Computed values

formula & functional & O adsorption energy at 1/4 ML [eV] & O adsorption energy from 1/4 to 1/2 ML [eV] & O adsorption energy from 1/2 to 1 ML [eV] & upright O vibration at 1/4 ML [cm⁻¹] \\
\hline
atomic oxygen on the Al monolayer supported on Ir(111) at a strain of -1.4% & PET-MAD (a learned potential) & -5.17 & -5.57 & -6.06 & 499 \\